First-principles data

- H-terminated Si(100)-(2×1) with one H per dimer atom, reaction Si-H* + Mn(iPr-amd)2 → Si-Mn(iPr-amd)* + HiPr-amd (ligand exchange on a hydrogen-ended surface; iPr-amd = N,N'-diisopropylacetamidinato), 1.18 nm² simulation cell: r2SCAN+rVV10 (remark: not checked against measurements) binding energy before reaction (negative if bound) -0.82 eV, E(separated products) − E(separated reactants) 0.48 eV, reaction energy at the most stable site found, from separated reactants to separated products 0.30 eV, pre-desorption reaction energy, from separated reactants to adsorbed products -1.13 eV, desorption energy of the gas-phase product 1.61 eV
- α-cristobalite SiO2(101) at a hydroxyl coverage of 4.9 nm⁻² (one OH per silanol Si), reaction Mg-O-H* + Ti(OMe)4 → Mg-O-Ti(OMe)3* + MeOH (next cycle's ligand exchange; following O-H* + MgCp2 → O-Mg(C5H5)* + CpH and then O-Mg(C5H5)* + H2O → O-Mg(OH)* + CpH; the grafted Mg is bonded to two O and one OH of the surface), computational cell spanning 1.63 nm^2: r2SCAN+rVV10 (remark: not checked against measurements; the starting surface has a lower form) initial-state adsorption energy ΔE_ads (negative if energetically favourable) -2.14 eV, net energy change from isolated reactants to isolated products -0.85 eV, pre-desorption reaction energy E_rxn (vs. separated reactants) -1.77 eV, E_des of the gas-phase product 0.92 eV
- Ge(111) with one H on each top Ge atom, etch step (*Ge)3GeBr + H2O(g) → (*Ge)2GeBr(OH) + *GeH (H2O breaking the Ge-Ge back bond), in-plane supercell area: 1.25 nm2: HSE06-D3(BJ)//r2SCAN+rVV10 (remark: not checked against measurements) initial-state adsorption energy E_ads (negative values indicate binding) -0.21 eV, energy of the product relative to the separated reactants 1.02 eV
- AlN(10-10) passivated with NH2 on Al and H on N, one on each top-layer atom, reaction N-H* + SiCl4 → N-SiCl3* + HCl (first ligand exchange), 0.93 nm² simulation cell: RPBE//r2SCAN+rVV10 (remark: not checked against measurements) binding energy before reaction (negative if bound) 0.59 eV, E(separated products) − E(separated reactants) 0.59 eV, pre-desorption reaction energy, from separated reactants to adsorbed products 0.56 eV, desorption energy of the gas-phase product 0.03 eV
- otherwise H-covered GaN(0001), reaction SiH2Cl2(g) + NH2* → NH(SiH2Cl)* + HCl(g) (exchange with a surface group; the molecule's Si atom gives one of its own H atoms to the leaving group, and takes the surface's) at a surface Ga atom, H on three top atoms in four, a neighbouring Ga bears H, 1.05 nm² cell: RPBE//r2SCAN+rVV10 (remark: not checked against measurements; the surface rearranged as it relaxed) binding energy before reaction (negative if bound) 0.18 eV
- bixbyite Y2O3(111) with a bridging hydroxyl coverage of 3.1 OH/nm², reaction O-H* + YCp3 → O-Y(C5H5)2* + CpH (first ligand exchange), 1.94 nm² simulation cell: r2SCAN+rVV10 (remark: not checked against measurements) binding energy before reaction (negative if bound) -1.60 eV, E(separated products) − E(separated reactants) -0.72 eV, reaction energy at the most stable site found, from separated reactants to separated products -0.80 eV, pre-desorption reaction energy, from separated reactants to adsorbed products -1.18 eV, desorption energy of the gas-phase product 0.46 eV
- β-Si3N4(0001) with 6.0 NH2 and 6.0 NH per nm², etch step (*N)2(*NH)SiBr + H2O(g) → (*N)2(*NH)Si(OH) + HBr(g) (H2O replacing Br), 1.50 nm² cell: RPBE//r2SCAN+rVV10 (remark: not checked against measurements) binding energy of the reactant to the surface (negative if bound) -0.05 eV, net energy change from isolated reactants to isolated products -0.04 eV, reaction energy from separated reactants to separated products at the most favorable site found -0.36 eV, energy change on forming the adsorbed products from the separated reactants -0.13 eV
- H-precovered InN(000-1), reaction GeH4(g) + H* → GeH3* + H2(g) (exchange with a surface group; the molecule's H atom bonds to the surface group's H atom, and the rest of the molecule stays on the surface) at a surface N atom, fractional H surface coverage 0.75, slab supercell with 1.30 nm² surface area per side: HSE06-D3(BJ)//r2SCAN+rVV10 (remark: not checked against measurements) binding energy before reaction (negative if bound) -0.43 eV, E(separated products) − E(separated reactants) 0.12 eV, pre-desorption reaction energy, from separated reactants to adsorbed products -0.01 eV, desorption energy of the gas-phase product 0.13 eV
- (0001) surface of α-Al2O3, hydroxylated with 15.3 bridging OH per nm², reaction O-H* + ZrBr4 → O-ZrBr3* + HBr (first ligand exchange), computational cell spanning 1.37 nm^2: r2SCAN+rVV10 (remark: not checked against measurements) initial-state adsorption energy ΔE_ads (negative if energetically favourable) -2.76 eV, net energy change from isolated reactants to isolated products -1.31 eV, reaction energy from separated reactants to separated products at the most favorable site found -1.83 eV
- C(100)-(2×1):H diamond with one H per dimer C, etch step (*C)2(*CH)CH + HCl(g) → (*C)(*CH)CHCl + *CH (HCl breaking the C-C back bond), lateral cell size: 1.01 nm²: RPBE//r2SCAN+rVV10 (remark: not checked against measurements) binding energy of the reactant to the surface (negative if bound) 0.07 eV, energy change on forming the product from the separated reactants 4.03 eV, energy change on forming the product from the separated reactants at the most favourable site identified 3.85 eV
- otherwise hydrogen-covered (0001) face of 4H-SiC with bilayer steps, reaction H(g) + CH3* → CH4(g) (abstraction by a radical) at a surface C atom at a step's edge, H on an adjacent C, 2.62 nm² surface cell: r2SCAN+rVV10 (remark: not checked against measurements) binding energy before reaction (negative if bound) -0.10 eV, pre-desorption reaction energy, from separated reactants to adsorbed products -1.62 eV, desorption energy of the gas-phase product 0.13 eV
- adsorbate-free InAs(110), reaction TiCl4 → TiCl3* + Cl* (dissociative adsorption), 1.57 nm² simulation cell: RPBE//r2SCAN+rVV10 (remark: not checked against measurements) binding energy before reaction (negative if bound) 0.29 eV, E(product) − E(separated reactants) 0.21 eV
- GaAs(110) clean surface, reaction Zn(C2H5)2(g) → ZnC2H5* + C2H5* (dissociative adsorption; ZnC2H5 goes to the As atom and C2H5 to the Ga atom) at two bonded surface atoms (bare Ga and bare As), 1.35 nm² simulation cell: RPBE//r2SCAN+rVV10 (remark: not checked against measurements) binding energy before reaction (negative if bound) 0.34 eV, E(product) − E(separated reactants) -0.34 eV
- clean GaP (001) 2×4 mixed-dimer structure, reaction Zn(C2H5)2(g) → ZnC2H5* + C2H5* (dissociative adsorption; ZnC2H5 goes to the P atom and C2H5 to the Ga atom) at the two atoms of one dimer (bare Ga and bare P), computational cell spanning 2.36 nm^2: RPBE//r2SCAN+rVV10 (remark: not checked against measurements) initial-state adsorption energy ΔE_ads (negative if energetically favourable) 0.29 eV, E(product) − E(separated reactants) -0.83 eV
- InSb(110) clean surface, reaction AsH2C(CH3)3(g) → AsHC(CH3)3* + H* (dissociative adsorption; AsHC(CH3)3 goes to the In atom and H to the Sb atom) at two bonded surface atoms (bare In and bare Sb), 1.80 nm² simulation cell: r2SCAN+rVV10 (remark: not checked against measurements) binding energy before reaction (negative if bound) -0.90 eV, E(product) − E(separated reactants) -0.55 eV
- (100) HfF4, ligand transfer F* + Al(C2H5)3 → C2H5* + AlF(C2H5)2, which hands C2H5 to a top Hf atom (originally bonded to 6 F), in-plane supercell area: 1.52 nm2: rev-vdW-DF2//r2SCAN+rVV10 (remark: not checked against measurements) initial-state adsorption energy E_ads (negative values indicate binding) -1.34 eV, energy of reaction between the separated reactants and the separated products 0.14 eV, energy of the adsorbed product state with respect to the separated reactants -1.54 eV, desorption energy of the volatile product 1.69 eV, energy of reaction from isolated reactants to desorbed products, with the surface in its most stable structure found 0.03 eV